[rev-vdW-DF2//r2SCAN+rVV10] low-cristobalite SiO2(101) carrying 4.9 single silanol (≡Si–OH) sites per nm², etch step (*NH)SiF3 + HCl(g) → *NH2 + SiClF3(g) (HCl breaking the last Si-N back bond), simulation box with 1.63 nm² in-plane area (remark: r2SCAN+rVV10 missed its lab check on barriers; a higher saddle may lie on the way; the reference surface relaxed to a lower form; the saddle covers only a later part of the step): forward barrier from the adsorbed state = 0.22 eV, energy of the transition state with respect to the infinitely separated reactants = -0.18 eV, overall Ea (max. rise from any state to a later one, incl. desorption) = 0.34 eV
[RPBE//r2SCAN+rVV10] H-Ge(111) surface with each top Ge atom singly terminated, etch step (*Ge)Ge(OH)3 + HF(g) → *GeH + GeF(OH)3(g) (HF breaking the last Ge-Ge back bond), simulation box with 1.25 nm² in-plane area (remark: r2SCAN+rVV10 missed its lab check on barriers): forward barrier from the adsorbed state = 2.00 eV, energy of the transition state with respect to the infinitely separated reactants = 1.67 eV, E(TS) − E(adsorbed products) = 1.65 eV